Q: What does r2SCAN give for CdZn2(BO3)2 (P1)?
A: The volume is 11 Å3/atom.

Q: What does r²SCAN+rVV10 give for Bi2CdS4 (C2/m)?
A: The 11 component of the elastic stiffness tensor in Voigt notation is 70.9 GPa, the 12 component of the elastic stiffness tensor in Voigt notation is 30.1 GPa, the 13 component of the elastic stiffness tensor in Voigt notation is 27.7 GPa, the 22 component of the elastic stiffness tensor in Voigt notation is 95.9 GPa, the 23 component of the elastic stiffness tensor in Voigt notation is 25.4 GPa and the 33 component of the elastic stiffness tensor in Voigt notation is 53.7 GPa.